DFT results

unterminated amorphous InGaZnO4, one impact of a neutral 25 eV Cl atom, θ = 0° from the surface normal, impact parameter b = 0.86 Å (O, depth 2.0 Å) and 1.02 Å (Zn, depth 2.0 Å), T_slab = 0 K, depth = 0 at the topmost host atom, negative above | r2SCAN molecular dynamics (remark: one trajectory, not a mean; a learned potential made the glass) | instantaneous penetration depth of the projectile at 32.7 fs 1.32 Å | instantaneous penetration depth of the projectile at 49.4 fs 1.34 Å | instantaneous penetration depth of the projectile at 101.9 fs 1.31 Å | instantaneous penetration depth of the projectile at 143.1 fs 1.59 Å | instantaneous penetration depth of the projectile at 185.1 fs 1.43 Å | instantaneous penetration depth of the projectile at 269.7 fs 1.59 Å
the gas-phase dissociative ionization e⁻ + Se(NEtMe)2 → Se(NEtMe) + NEtMe⁺ (rearranged) + 2 e⁻ | B2GP-PLYP-D3(BJ)//ωB97X-D3(BJ) (remark: not checked against measurements) | reaction threshold energy from thermochemistry at 0 K 6.91 eV